{"formula": "Co(CO)3(NO) adsorbed on Al/Co-terminated CoAl(110) precovered with 3.3 C2H5 per nm²", "case": "0.91 nm² cell", "xc": "rev-vdW-DF2", "minimum Co(ads)-Co(surf) bond distance [angstrom]": 2.46, "shortest Co–Al bond length between adsorbate and surface [angstrom]": 2.74, "shortest C–Co bond length between adsorbate and surface [angstrom]": 1.81, "shortest N–Co bond length between adsorbate and surface [angstrom]": 1.85, "shortest N–Al bond length between adsorbate and surface [angstrom]": 1.85, "shortest O–Al bond length between adsorbate and surface [angstrom]": 1.83}